rev-vdW-DF2 run on bare Ni(111), ordered monolayer of C6H6O (R-OH → RO* + ½ H2, R = phenyl), 4.81 molecules per nm², 2 per cell (remark: not checked against measurements) finished: grafting energy per molecule from the vapour onto the ungrafted surface (favourable when negative) = -0.81 eV, ΔE_rxn per unit area (vs uncoated surface + gas, negative if exothermic) = -3.9 eV/nm², surface work function prior to functionalisation = 5.37 eV